First-principles data

| crystal | space group | theory | result |
|---|---|---|---|
| orthorhombic Sr$_3$MgGe$_2$ | Ibam | r²SCAN | quadrupole coupling size (Ge) 30.3 MHz; highest NQR line (Ge) 4.75 MHz |
| tetragonal SrCa$_2$AsN | P4/mmm | r²SCAN | quadrupole coupling size (Ca) 11.1 MHz; highest NQR line (Ca) 2.38 MHz; field gradient Vzz (As) 6.90 ×10²¹ V/m²; field gradient's asymmetry (As) 0.00; quadrupole coupling size (As) 51.9 MHz; highest NQR line (As) 25.9 MHz |
| hexagonal Ti$_3$Co$_2$In$_3$ | P$\bar{6}$2m | r²SCAN | quadrupole coupling size (Co) 26.5 MHz; highest NQR line (Co) 5.68 MHz; field gradient Vzz (In) -9.11 ×10²¹ V/m²; field gradient's asymmetry (In) 0.76; quadrupole coupling size (In) 170 MHz; highest NQR line (In) 27.0 MHz |
| rhombohedral HfCo$_{12}$B$_6$ | R$\bar{3}$m | r²SCAN | quadrupole coupling size (B) 0.821 MHz; highest NQR line (B) 0.443 MHz |
| triclinic C$_{14}$H$_{12}$BNO$_8$ | P$\bar{1}$ | r2SCAN+rVV10 | quadrupole coupling size (N) 1.17 MHz; highest NQR line (N) 1.10 MHz |
| orthorhombic Ac(CN$_2$)F | Cmcm | r²SCAN | quadrupole coupling size (N) 0.562 MHz; highest NQR line (N) 0.530 MHz; field gradient Vzz (F) -3.48 ×10²¹ V/m²; field gradient's asymmetry (F) 0.54 |
| monoclinic V$_5$Al$_2$H$_2$ | C2/m | r²SCAN | quadrupole coupling size (H) 0.033 MHz; highest NQR line (H) 0.029 MHz |
| Sr2N | R-3m | r2SCAN+rVV10 | quadrupole coupling size (N) 0.407 MHz; highest NQR line (N) 0.305 MHz |